Calculated properties

## TiMnPt2 (P4/mmm, #123)
r²SCAN results
shear modulus μ: 96 GPa
Young's modulus of elasticity: 245 GPa

## Cu2HgSnTe2S2 (C2, #5)
r2SCAN+rVV10 results
shear modulus μ: 22 GPa
Young's modulus of elasticity: 58 GPa

## Mg3P2 (P-3m1)
r2SCAN+rVV10 results
shear modulus μ: 32 GPa
Young's modulus of elasticity: 82 GPa

## Hf4ZnN2 (R-3m, #166)
r²SCAN results
shear modulus μ: 106 GPa
Young's modulus of elasticity: 263 GPa

## La3Ni4Ga2 (C2/m, #12)
r2SCAN+rVV10 results
shear modulus μ: 22 GPa
Young's modulus of elasticity: 62 GPa

## TbBiSe3 (R3m)
r2SCAN+D4 results
shear modulus μ: 19 GPa
Young's modulus of elasticity: 47 GPa

## Bi4GeTe7 (P-3m1, #164)
r2SCAN+rVV10 results
shear modulus μ: 20 GPa
Young's modulus of elasticity: 50 GPa

## Ba2YCoO5 (P21/c, #14)
r2SCAN+U results
shear modulus μ: 40 GPa
Young's modulus of elasticity: 104 GPa

## Sc4As3Te (Cmmm)
r²SCAN results
shear modulus μ: 58 GPa
Young's modulus of elasticity: 142 GPa

## Al2WO6 (Pbcn, #60)
r²SCAN results
shear modulus μ: 131 GPa
Young's modulus of elasticity: 333 GPa

## UAs2 (P4/nmm)
r2SCAN+rVV10 results
shear modulus μ: 57 GPa
Young's modulus of elasticity: 143 GPa

## Sr3Al3N5 (P-1, #2)
r²SCAN results
shear modulus μ: 57 GPa
Young's modulus of elasticity: 147 GPa

## In7GaAs8 (F-43m, #216)
r2SCAN+rVV10 results
shear modulus μ: 30 GPa
Young's modulus of elasticity: 77 GPa

## SrIr4Ga2Ge4 (I-42m, #121)
r²SCAN results
shear modulus μ: 88 GPa
Young's modulus of elasticity: 221 GPa

## LiDy4S5 (I4/m, #87)
r2SCAN+rVV10 results
shear modulus μ: 55 GPa
Young's modulus of elasticity: 138 GPa

## Ag8In7ZrTe8Se8 (C2)
r2SCAN+rVV10 results
shear modulus μ: 11 GPa
Young's modulus of elasticity: 32 GPa

## OsGa3 (P42/mnm, #136)
r²SCAN results
shear modulus μ: 78 GPa
Young's modulus of elasticity: 197 GPa

## Sr8Cu7CdF32 (Immm, #71)
r2SCAN+U results
shear modulus μ: 26 GPa
Young's modulus of elasticity: 70 GPa

## Sr4Bi3 (I-43d, #220)
r2SCAN+rVV10 results
shear modulus μ: 17 GPa
Young's modulus of elasticity: 43 GPa

## K2BaMnV2O8 (P-3m1, #164)
r2SCAN+U results
shear modulus μ: 38 GPa
Young's modulus of elasticity: 96 GPa

## SrCuSF (P4/nmm)
r2SCAN+rVV10 results
shear modulus μ: 39 GPa
Young's modulus of elasticity: 101 GPa

## LaCu3Si2 (C2/m, #12)
r²SCAN results
shear modulus μ: 55 GPa
Young's modulus of elasticity: 142 GPa

## HfMoO4 (C2/m, #12)
r²SCAN results
shear modulus μ: 71 GPa
Young's modulus of elasticity: 184 GPa

## Tm13In2 (P-1, #2)
r²SCAN results
shear modulus μ: 25 GPa
Young's modulus of elasticity: 64 GPa